[transition-state theory on rev-vdW-DF2//r2SCAN+rVV10] clean Ru(0001), reaction Ru(EtCp)2 → C14H17Ru* + H* (by C-H scission; Ru(EtCp)2 = bis(ethylcyclopentadienyl)ruthenium) at a full inhibitor layer of butanoic acid (bound by nPrCOOH → C4H7O2* + ½ H2; 6.3 per nm²), less one molecule per cell,, 10 Pa gas pressure, 1.57 nm² cell (remark: not checked against measurements; an unconfirmed saddle; the inhibitors move aside, over an unknown barrier; with estimated vibrations): Arrhenius activation energy of the surface reaction starting from the adsorbed state at 250 °C = 2.13 eV, log10 of the surface reaction rate constant relative to the adsorbed state, k in s⁻¹, T = 250 °C = -7.6, lg(k_rev/s⁻¹), T = 250 °C = 8.2, log10 of the reaction probability per surface collision at 250 °C = -22.8
[transition-state theory on ωB97M-V//r2SCAN+rVV10] amorphous Si₃N₄ film surface with NH₂ and NH site densities of 4.3 and 4.3 nm⁻², respectively, reaction N-H* + Hf(NO3)4 → N-Hf(NO3)3* + HNO3 at a full inhibitor layer of acetylacetone (enol) (bound by Hacac + NH2* → C5H7O2* + NH3; 3.4 per nm²), less one molecule per cell,, 10 Pa gas pressure, 1.16 nm² cell (remark: not checked against measurements; from a constrained structure, not a true saddle; its edge-sharing tetrahedra may be unusually reactive; one patch of a glass that a learned potential made; the slab has a lower form; the true top may be higher; with estimated vibrations): Arrhenius activation energy of the surface reaction starting from the adsorbed state at 250 °C = 2.67 eV, log10 of the surface reaction rate constant relative to the adsorbed state, k in s⁻¹, T = 250 °C = -12.7, log10 of the reaction probability per surface collision at 250 °C = -17.9
[transition-state theory on r2SCAN+rVV10] clean Cu(111), reaction [C2H5O]* + Hf(MeCp)2Me(OMe) → Me* + [C2H5O]Hf(MeCp)2(OMe) (Hf(MeCp)2Me(OMe) = methoxo(methyl)bis(methylcyclopentadienyl)hafnium) at a full inhibitor layer of ethanol (bound by EtOH → C2H5O* + ½ H2; 4.7 per nm²), 10 Pa gas pressure, 1.48 nm² cell (remark: not checked against measurements; an unconfirmed saddle; with estimated vibrations): Arrhenius activation energy of the surface reaction starting from the adsorbed state at 250 °C = 1.25 eV, base-10 logarithm of the Arrhenius A factor for reaction from the adsorbed precursor state in s⁻¹ at 250 °C = 12.7, log10 of the surface reaction rate constant relative to the adsorbed state, k in s⁻¹, T = 250 °C = 0.7, lg(k_rev/s⁻¹), T = 250 °C = -5.1, log10 of the reaction probability per surface collision at 250 °C = -13.0
[transition-state theory on r2SCAN+rVV10] clean CoSi₂(111) terminated by a Si-Co-Si trilayer, reaction H2 → H* + H*, 10 Pa gas pressure, 1.10 nm² cell (remark: this method missed its lab check on barriers): Arrhenius activation energy of the surface reaction starting from the adsorbed state at 250 °C = 0.33 eV, base-10 logarithm of the Arrhenius A factor for reaction from the adsorbed precursor state in s⁻¹ at 250 °C = 11.0, log10 of the surface reaction rate constant relative to the adsorbed state, k in s⁻¹, T = 250 °C = 7.8, lg(k_rev/s⁻¹), T = 250 °C = 5.0, log10 of the reaction probability per surface collision at 250 °C = -3.6
[transition-state theory on r2SCAN+rVV10] clean W(110), reaction Hf(OtBu)4 → C16H35HfO4* + H* (by C-H scission; Hf(OtBu)4 = tetrakis(tert-butoxo)hafnium) at a full inhibitor layer of trimethoxy(propyl)silane (bound by Si(nPr)(OMe)3 → SiC5H13O2* + CH2O* + ½ H2; 2.0 per nm²), 10 Pa gas pressure, 1.48 nm² cell (remark: not checked against measurements; an unconfirmed saddle; the inhibitors move aside, over an unknown barrier; with estimated vibrations): Arrhenius activation energy of the surface reaction starting from the adsorbed state at 250 °C = 1.76 eV, base-10 logarithm of the Arrhenius A factor for reaction from the adsorbed precursor state in s⁻¹ at 250 °C = 9.7, log10 of the surface reaction rate constant relative to the adsorbed state, k in s⁻¹, T = 250 °C = -7.2, lg(k_rev/s⁻¹), T = 250 °C = 5.6, log10 of the reaction probability per surface collision at 250 °C = -18.9
[transition-state theory on rev-vdW-DF2//r2SCAN+rVV10] bare TiN(100) slab, reaction Ru(EtCp)(dmpd) → Ru(EtCp)* + dmpd* (Ru(EtCp)(dmpd) = (2,4-dimethylpentadienyl)(ethylcyclopentadienyl)ruthenium) at a full inhibitor layer of aniline (bound by aniline → C6H6N* + ½ H2; 4.5 per nm²), less one molecule per cell,, 10 Pa gas pressure, 1.78 nm² cell (remark: not checked against measurements; a structure isn't fully relaxed; from a constrained structure, not a true saddle; its electronic state is in doubt; the inhibitors move aside, over an unknown barrier; with estimated vibrations): Arrhenius activation energy of the surface reaction starting from the adsorbed state at 250 °C = 4.36 eV, log10 of the surface reaction rate constant relative to the adsorbed state, k in s⁻¹, T = 250 °C = -28.4
[transition-state theory on ωB97M-V//r2SCAN+rVV10] a-SiO₂ slab with 4.1 surface OH per nm², reaction O-H* + Ru(EtCp)2 → O-Ru(EtCp)* + EtCpH (Ru(EtCp)2 = bis(ethylcyclopentadienyl)ruthenium) at a full inhibitor layer of (diethylamino)trimethylsilane (bound by SiMe3(NEt2) + H* → SiC3H9* + C4H11N; 2.8 per nm²), less one molecule per cell,, 10 Pa gas pressure, 1.45 nm² cell (remark: not checked against measurements; one patch of a glass that a learned potential made; the slab has a lower form; with estimated vibrations): Arrhenius activation energy of the surface reaction starting from the adsorbed state at 250 °C = 2.66 eV, log10 of the surface reaction rate constant relative to the adsorbed state, k in s⁻¹, T = 250 °C = -14.5, lg(k_rev/s⁻¹), T = 250 °C = 4.9, E_a for desorption of the gaseous product (Arrhenius, 250 °C) = 1.01 eV, log10 of the desorption rate constant of the gaseous product in s⁻¹ at 250 °C = 8.0, log10 of the reaction probability per surface collision at 250 °C = -24.9
[transition-state theory on r2SCAN+rVV10] a-HfO₂ slab with 6.7 surface OH per nm², reaction aniline → aniline* (which only swaps a proton with the surface), 10 Pa gas pressure, 1.19 nm² cell (remark: this method missed its lab check on sticking probabilities; one patch of a glass that a learned potential made; the saddle may be that of another motion; the step only swaps a proton, and leaves the molecule whole; with estimated vibrations): Arrhenius activation energy of the surface reaction starting from the adsorbed state at 250 °C = 1.10 eV, base-10 logarithm of the Arrhenius A factor for reaction from the adsorbed precursor state in s⁻¹ at 250 °C = 13.1, log10 of the surface reaction rate constant relative to the adsorbed state, k in s⁻¹, T = 250 °C = 2.5, base-10 logarithm of the per-site forward rate in s⁻¹ at 250 °C, assuming no reverse reaction = 0.9
[transition-state theory on optB88-vdW//r2SCAN+rVV10] hydroxylated monoclinic ZrO2(-111), with 4.5 bridging OH per nm², carrying the product of MoCl5 → MoCl4* + Cl*, reaction MoCl4* + H2 → MoHCl3* + HCl, 10 Pa gas pressure, 1.33 nm² cell (remark: not checked against measurements; an unconfirmed saddle; the precursor's own reaction is doubtful; the reference surface relaxed to a lower form; with estimated vibrations): Arrhenius activation energy of the surface reaction starting from the adsorbed state at 250 °C = 1.40 eV, log10 of the surface reaction rate constant relative to the adsorbed state, k in s⁻¹, T = 250 °C = -1.1, log10 of the reaction probability per surface collision at 250 °C = -15.4
[transition-state theory on optB88-vdW//r2SCAN+rVV10] a-Al₂O₃ slab with 7.2 surface OH per nm², reaction [C6H6N]* + MoO2Br2 → Br* + [C6H6N]MoO2Br at a full inhibitor layer of aniline (bound by aniline + OH* → C6H6N* + H2O; 4.5 per nm²), 10 Pa gas pressure, 1.11 nm² cell (remark: not checked against measurements; from a constrained structure, not a true saddle; one patch of a glass that a learned potential made; the slab has a lower form; the top may be a constrained point on the way into the layer; with estimated vibrations): Arrhenius activation energy of the surface reaction starting from the adsorbed state at 400 °C = 1.64 eV, log10 of the surface reaction rate constant relative to the adsorbed state, k in s⁻¹, T = 400 °C = -0.1, log10 of the reaction probability per surface collision at 400 °C = -15.2
[transition-state theory on optB88-vdW//r2SCAN+rVV10] clean Mo(110), reaction Mo(NMe2)4 → Mo(NMe2)3* + NMe2* (Mo(NMe2)4 = tetrakis(dimethylamido)molybdenum), 10 Pa gas pressure, 1.12 nm² cell (remark: r2SCAN+rVV10 missed its lab check on sticking probabilities; a higher saddle may lie on the way; other bonds change too; the adsorbed molecule has a nearly broken bond): Arrhenius activation energy of the surface reaction starting from the adsorbed state at 250 °C = 0.03 eV, log10 of the surface reaction rate constant relative to the adsorbed state, k in s⁻¹, T = 250 °C = 12.6
[transition-state theory on rev-vdW-DF2//r2SCAN+rVV10] amorphous TiO2 with 4.1 OH per nm², reaction O-H* + MoOF4 → O-MoOF3* + HF, 1.46 nm² cell, gas at 10 Pa (remark: this method missed its lab check on sticking probabilities; one patch of a glass that a learned potential made): Arrhenius activation energy of the surface reaction starting from the adsorbed state at 250 °C = 0.48 eV, log10 of the surface reaction rate constant relative to the adsorbed state, k in s⁻¹, T = 250 °C = 8.1, lg(k_rev/s⁻¹), T = 250 °C = 11.4, log10 of the reaction probability per surface collision at 250 °C = -0.5
[transition-state theory on rev-vdW-DF2//r2SCAN+rVV10] a-Ta₂O₅ slab with 4.7 surface OH per nm², reaction O-H* + Ru(tmm)(CO)3 → O-Ru(CO)3(tmm·H)* (Ru(tmm)(CO)3 = tricarbonyl(trimethylenemethane)ruthenium), 10 Pa gas pressure, 1.27 nm² cell (remark: this method missed its lab check on sticking probabilities; a lower path may exist; one patch of a glass that a learned potential made; the slab has a lower form): Arrhenius activation energy of the surface reaction starting from the adsorbed state at 250 °C = 0.96 eV, log10 of the surface reaction rate constant relative to the adsorbed state, k in s⁻¹, T = 250 °C = 3.7, lg(k_rev/s⁻¹), T = 250 °C = 5.0, base-10 logarithm of the per-site forward rate in s⁻¹ at 250 °C, assuming no reverse reaction = -3.5
[transition-state theory on ωB97M-V//r2SCAN+rVV10] a-Si₂N₂O (NH₂: 1.7 nm⁻², OH: 3.4 nm⁻², NH: 3.4 nm⁻²), reaction O-H* + SiHCl3 → O-SiHCl2* + HCl, 10 Pa gas pressure, 1.18 nm² cell (remark: r2SCAN+rVV10 missed its lab check on sticking probabilities; includes a surface proton's move; its edge-sharing tetrahedra may be unusually reactive; one patch of a glass that a learned potential made; the slab has a lower form): Arrhenius activation energy of the surface reaction starting from the adsorbed state at 250 °C = 0.28 eV, log10 of the surface reaction rate constant relative to the adsorbed state, k in s⁻¹, T = 250 °C = 9.8
[transition-state theory on optB88-vdW//r2SCAN+rVV10] clean (010) surface of orthorhombic NiSi (Pnma, b < a and b < c), reaction Ru(tmm)(CO)3 → Ru(tmm)(CO)2* + CO* (Ru(tmm)(CO)3 = tricarbonyl(trimethylenemethane)ruthenium) at a full inhibitor layer of aniline (bound by aniline → C6H6N* + H*; 2.7 per nm²), less one molecule per cell,, 10 Pa gas pressure, 1.13 nm² cell (remark: not checked against measurements; from a constrained structure, not a true saddle; other bonds change too; the slab has a lower form; the top may be a constrained point on the way into the layer; with estimated vibrations): Arrhenius activation energy of the surface reaction starting from the adsorbed state at 250 °C = 0.88 eV, log10 of the surface reaction rate constant relative to the adsorbed state, k in s⁻¹, T = 250 °C = 2.8, lg(k_rev/s⁻¹), T = 250 °C = 1.8, base-10 logarithm of the per-site forward rate in s⁻¹ at 250 °C, assuming no reverse reaction = -2.1
[transition-state theory on r2SCAN+rVV10] 2×1 reconstruction of Si(100) with one OH and one H coadsorbed on each dimer and OH at the same end of every dimer in a row, reaction aniline → NHPh* + H* (by N-H scission, opening one of the surface's Si-Si bonds), 10 Pa gas pressure, 1.18 nm² cell (remark: this method missed its lab check on sticking probabilities; the saddle covers only part of the step): Arrhenius activation energy of the surface reaction starting from the adsorbed state at 250 °C = 1.26 eV, base-10 logarithm of the Arrhenius A factor for reaction from the adsorbed precursor state in s⁻¹ at 250 °C = 12.9, log10 of the surface reaction rate constant relative to the adsorbed state, k in s⁻¹, T = 250 °C = 0.7, lg(k_rev/s⁻¹), T = 250 °C = -1.0, base-10 logarithm of the per-site forward rate in s⁻¹ at 250 °C, assuming no reverse reaction = -6.3